Computed values

According to r2SCAN+rVV10, a film of Fm-3m HfN(100) on P42/mnm TiO2(100) has a closest atomic contact across the interface of 2.05 angstrom and an interface dipole Δ of -3.31 eV. According to r2SCAN+rVV10, a film of P63/mmc Ru(10-10) on I4/mmm Sr2ZnN2(110) (remark: this method failed a lab check: work of separation) has a separation work of 2.33 J/m^2. According to r2SCAN+rVV10, Fm-3m BaTe(100) on Fm-3m NaF(100), fit 2 has a separation work of 0.315 J/m^2, a closest atomic contact across the interface of 2.93 angstrom and an interface dipole Δ of 1.11 eV. According to r2SCAN+rVV10, a film of P3221 SiO2(10-10) on P3121 AlPO4(0001), coincidence cell 2 has a closest atomic contact across the interface of 1.61 angstrom. At the r2SCAN+rVV10 with HSE06 band edges level, a Pnma Ni2Si(001) contact to Pnna BiTaO4(010) (remark: this method failed a lab check: a barrier's change between two metals on one substrate) shows an electron barrier height of 1.45 eV and a hole barrier height of 2.76 eV. At the HSE06 + spin-orbit coupling level, the In0.6875Ga0.3125As0.1875P0.8125/InAlAs (43.75% In) interface, (001) orientation, at the in-plane lattice constant of InP shows a conduction band step from In0.6875Ga0.3125As0.1875P0.8125 to In0.4375Al0.5625As of 0.326 eV, a valence band step from In0.4375Al0.5625As to In0.6875Ga0.3125As0.1875P0.8125 of 0.0183 eV, a calculated bandgap of In0.6875Ga0.3125As0.1875P0.8125 of 1.18 eV and a calculated bandgap of In0.4375Al0.5625As of 1.53 eV. According to r2SCAN+rVV10, a film of I41md NbAs(101) on Cmcm Gd3NbO7(111), coincidence cell 2 (remark: this method failed a lab check: work of separation) has a separation work of 2.13 J/m^2. At the r2SCAN+rVV10 with HSE06 band edges level, P42/mnm IrO2(100) on P-4m2 CdZnTe2(100) [zincblende (110)], fit 2 (remark: this method failed a lab check: a barrier's change between two metals on one substrate) shows an electron barrier height of 1.27 eV and a hole barrier height of 0.261 eV. At the r2SCAN+rVV10 with HSE06 band edges level, a Fm-3m HoAs(100) contact to Fm-3m ScN(100) (remark: this method failed a lab check: a barrier's change between two metals on one substrate; 4f levels left out) shows an electron barrier height of 0.177 eV and a hole barrier height of 0.746 eV. According to r2SCAN+rVV10, a film of P63/mmc Re(0001) on Fd-3m Lu2Sn2O7(110) (remark: this method failed a lab check: work of separation) has a separation work of 1.44 J/m^2. According to r2SCAN+rVV10, a film of Fmmm Rb2P3(111) on I-42d CuGaSe2(101) has a separation work of 0.478 J/m^2, a closest atomic contact across the interface of 2.22 angstrom and an interface dipole Δ of -1.38 eV. According to r2SCAN+rVV10, a film of F-43m TiPtGe(110) on Pnma Ca2Ge(011) has a separation work of 2.12 J/m^2, a closest atomic contact across the interface of 2.56 angstrom and an interface dipole Δ of 1.91 eV. At the r2SCAN+rVV10 level, a Ni(111) coating on SnO2(110) shows an interfacial spacing d of 1.56 angstrom. At the a dielectric-dependent hybrid + spin-orbit coupling level, the PbTiO3/CaHfO3 interface, (001) orientation, at the in-plane lattice constant of AgNbO3 shows a valence band step from CaHfO3 to PbTiO3 of 1.39 eV, a calculated bandgap of PbTiO3 of 2.46 eV and a calculated bandgap of CaHfO3 of 6.72 eV. At the r2SCAN+rVV10 with HSE06 band edges level, a Fm-3m ZrN(100) contact to I-4 BAsO4(100) (remark: this method failed a lab check: a barrier's change between two metals on one substrate) shows an electron barrier height of 2.33 eV and a hole barrier height of 4.41 eV. According to r2SCAN+rVV10 with HSE06 band edges, Fm-3m PbS(100) on Fd-3m Si(110), coincidence cell 2 has a valence band step from Si to PbS of 0.125 eV and a conduction band step from Si to PbS of -0.547 eV.